DFT results

At the r2SCAN level, ScSbSe [P4/nmm] shows a lattice constant a of 3.856 Å, a lattice constant c of 9.827 Å, a density of 5.584 g/cm³, a mean distance to the nearest neighbour of 2.803 Å and a mean distance from Sb to its 5 nearest neighbours of 2.975 Å.

According to r2SCAN, Y3PSe2 [C2/m] has a lattice constant a of 7.006 Å, a lattice constant b of 4.045 Å, a lattice constant c of 9.992 Å, a density of 5.344 g/cm³, a mean distance to the nearest neighbour of 2.829 Å and a mean distance from P to its 6 nearest neighbours of 2.781 Å.